We ran DFT-r2SCAN on orthorhombic LaCu₄Ge₂ [Cmmm] and found that its Cu–Ge nearest-neighbor distance is 2.42 angstrom and its La–Ge nearest-neighbor distance is 3.24 angstrom. We ran DFT-r2SCAN on tetragonal BaRuZnGa₂ [P4/mmm] and found that its Ru–Ga nearest-neighbor distance is 2.40 angstrom, its Ru–Zn nearest-neighbor distance is 2.47 angstrom and its Ba–Zn nearest-neighbor distance is 3.40 angstrom. When C18H20N4 [P-1] is calculated with r2SCAN+rVV10, the C–H nearest-neighbor distance is 1.08 angstrom and the C–N nearest-neighbor distance is 1.27 angstrom. When orthorhombic ZrSnGe [Cmcm] is calculated with DFT-r2SCAN, the NN Ge–Ge separation is 2.66 angstrom, the NN Sn–Sn separation is 2.83 angstrom and the Zr–Ge nearest-neighbor distance is 2.90 angstrom. We ran r2SCAN+U+rVV10 on orthorhombic TiICl₂ [Amm2] and found that its Ti–Cl nearest-neighbor distance is 2.42 angstrom and its Ti–I nearest-neighbor distance is 2.79 angstrom. When monoclinic Sr₃Pt₂Sn₄ [C2/m] is calculated with DFT-r2SCAN, the Pt–Sn nearest-neighbor distance is 2.62 angstrom, the Sr–Pt nearest-neighbor distance is 3.27 angstrom and the Sr–Sn nearest-neighbor distance is 3.40 angstrom. We ran DFT-r2SCAN on tetragonal Hf₃PdPt₁₂ [P4/mmm] and found that its Hf–Pt nearest-neighbor distance is 2.76 angstrom, its Pd–Pt nearest-neighbor distance is 2.82 angstrom and its NN Pt–Pt separation is 2.82 angstrom. We ran r2SCAN+rVV10 on LiRaPo2 [P4/nmm] and found that its Li–Po nearest-neighbor distance is 2.93 angstrom, its NN Po–Po separation is 3.47 angstrom and its Ra–Po nearest-neighbor distance is 3.65 angstrom. When tetragonal TiPd₅Sn [P4/mmm] is calculated with DFT-r2SCAN, the Pd–Sn nearest-neighbor distance is 2.69 angstrom, the NN Pd–Pd separation is 2.73 angstrom and the Ti–Pd nearest-neighbor distance is 2.73 angstrom. When trigonal FrAgGeF₆ [P312] is calculated with DFT-r2SCAN, the Ge–F nearest-neighbor distance is 1.81 angstrom, the Ag–F nearest-neighbor distance is 2.46 angstrom and the Fr–F nearest-neighbor distance is 3.07 angstrom. When tetragonal Ce₃PtIn₁₁ [P4/mmm] is calculated with DFT-r2SCAN, the Pt–In nearest-neighbor distance is 2.80 angstrom, the NN In–In separation is 3.01 angstrom and the Ce–In nearest-neighbor distance is 3.26 angstrom. We ran DFT-r2SCAN on tetragonal Y₂Ir₃GaSi₄ [P-4m2] and found that its Ir–Si nearest-neighbor distance is 2.34 angstrom, its Ga–Si nearest-neighbor distance is 2.50 angstrom and its Y–Si nearest-neighbor distance is 3.10 angstrom. When trigonal BaCeNi₂As₂ [P-3m1] is calculated with DFT-r2SCAN, the Ni–As nearest-neighbor distance is 2.40 angstrom, the Ce–Ni nearest-neighbor distance is 2.99 angstrom and the Ba–As nearest-neighbor distance is 3.37 angstrom. We ran DFT-r2SCAN on Ca2IrPdN [P4/mmm] and found that its Ir–N nearest-neighbor distance is 1.86 angstrom, its Ca–N nearest-neighbor distance is 2.50 angstrom and its Ca–Pd nearest-neighbor distance is 3.12 angstrom. When triclinic YZr₃F₁₅ [P-1] is calculated with DFT-r2SCAN, the Zr–F nearest-neighbor distance is 1.99 angstrom and the Y–F nearest-neighbor distance is 2.22 angstrom. We ran r2SCAN+U on trigonal LaYNpO₆ [P-31c] and found that its Np–O nearest-neighbor distance is 2.07 angstrom, its Y–O nearest-neighbor distance is 2.26 angstrom and its La–O nearest-neighbor distance is 2.47 angstrom. When hexagonal Hf₄InAsN₂ [P-6m2] is calculated with DFT-r2SCAN, the Hf–N nearest-neighbor distance is 2.26 angstrom, the Hf–As nearest-neighbor distance is 2.67 angstrom and the Hf–In nearest-neighbor distance is 3.08 angstrom. We ran DFT-r2SCAN on monoclinic MnNi₄Ga [C2/m] and found that its Ni–Ga nearest-neighbor distance is 2.49 angstrom, its NN Ni–Ni separation is 2.49 angstrom and its Mn–Ni nearest-neighbor distance is 2.51 angstrom. We ran DFT-r2SCAN on orthorhombic TiCoNiRh [Pmmm] and found that its Co–Rh nearest-neighbor distance is 2.59 angstrom and its Ti–Ni nearest-neighbor distance is 2.59 angstrom. We ran DFT-r2SCAN on K2ScPaS4 [P2/m] and found that its Sc–S nearest-neighbor distance is 2.66 angstrom, its Pa–S nearest-neighbor distance is 2.76 angstrom and its K–S nearest-neighbor distance is 3.11 angstrom. When orthorhombic Pd₅CuAu₆ [Immm] is calculated with DFT-r2SCAN, the Pd–Au nearest-neighbor distance is 2.76 angstrom and the Cu–Au nearest-neighbor distance is 2.78 angstrom. When BaPtBiSb [Cmcm] is calculated with r2SCAN+rVV10, the Pt–Sb nearest-neighbor distance is 2.62 angstrom, the Pt–Bi nearest-neighbor distance is 2.80 angstrom and the Ba–Bi nearest-neighbor distance is 3.65 angstrom. When rhombohedral K₃Pm₃US₈ [R-3m] is calculated with r2SCAN+rVV10, the U–S nearest-neighbor distance is 2.73 angstrom, the Pm–S nearest-neighbor distance is 2.83 angstrom and the K–S nearest-neighbor distance is 3.20 angstrom. We ran r2SCAN+U on orthorhombic RaMnF₄ [Cmc2₁] and found that its Mn–F nearest-neighbor distance is 2.06 angstrom and its Ra–F nearest-neighbor distance is 2.70 angstrom.